Computed values

LiGa2VN4 (Pmn21)
functional: PBEsol
formation energy: -0.69 eV/atom

Cmcm Pd3S(001) on F-43m GaP(110)
functional: r2SCAN+rVV10 with HSE06 band edges
remark: this method failed a lab check: a barrier's change between two metals on one substrate
electron barrier: 1.44 eV
hole barrier: 0.770 eV

R-3c Al2O3(0001) on F-43m InP(111)A, fit 2
functional: r2SCAN+rVV10 with HSE06 band edges
valence offset (film less substrate): -3.68 eV
conduction offset (film less substrate): 3.14 eV

LiBr(100)/BaWO4(001)
functional: r2SCAN+rVV10
work of separation: 0.741 J/m²
shortest distance across: 1.98 Å
interface dipole: 0.573 eV

InAs/AlAs1−xSbx (x = 0.5) heterostructure, pseudomorphic on InP(001)
functional: HSE06 + spin-orbit coupling
electron barrier from the first layer into the second: 1.08 eV
hole barrier from the first layer into the second: 0.165 eV
computed first layer's gap: 0.319 eV
computed second layer's gap: 1.57 eV

P-3m1 MgBr2(0001) on P4/nmm BiOI(001)
functional: r2SCAN+rVV10 with HSE06 band edges
valence offset (film less substrate): -1.07 eV
conduction offset (film less substrate): 2.38 eV

Cmcm DyCl3(021) on F-43m CdTe(110)
functional: r2SCAN+rVV10
work of separation: 0.112 J/m²
shortest distance across: 3.29 Å
interface dipole: 0.406 eV

GaF3(0001)/AlF3(0001), lattice match 3
functional: r2SCAN+rVV10
work of separation: 2.91 J/m²
shortest distance across: 1.80 Å
interface dipole: -1.21 eV

Mg(10-11)/Nb5Ge3(110)
functional: r2SCAN+rVV10
work of separation: 2.24 J/m²
shortest distance across: 2.70 Å
contact potential: -0.0263 eV

BiGaO3/NaSbO3 on LaGaO3(001)
functional: a dielectric-dependent hybrid + spin-orbit coupling
hole barrier from the first layer into the second: 1.70 eV
computed first layer's gap: 3.23 eV
computed second layer's gap: 3.39 eV

Bi2OS2(001)/BeTe(100)
functional: r2SCAN+rVV10
work of separation: 0.717 J/m²
shortest distance across: 2.10 Å
interface dipole: -1.68 eV

Pnma Ir2Si(001) on R-3m KHoS2(0001)
functional: r2SCAN+rVV10
remark: this method failed a lab check: work of separation
work of separation: 0.485 J/m²

ScPd3(111)/AlGaN2(100) [wurtzite (11-20)]
functional: r2SCAN+rVV10
remark: this method failed a lab check: work of separation
work of separation: 2.32 J/m²

Fm-3m Al(111) on P63/mmc WSe2(0001)
functional: r2SCAN+rVV10
remark: this method failed a lab check: work of separation
work of separation: 0.405 J/m²

t-HfO2(100)/AlGaN2(100) [wurtzite (11-20)]
functional: r2SCAN+rVV10
work of separation: 2.10 J/m²
shortest distance across: 1.77 Å
interface dipole: -1.63 eV

monoclinic MoTe2(001) on YVO4(100)
functional: r2SCAN+rVV10 with HSE06 band edges
remark: this method failed a lab check: a barrier's change between two metals on one substrate
electron barrier: 0.877 eV
hole barrier: 3.58 eV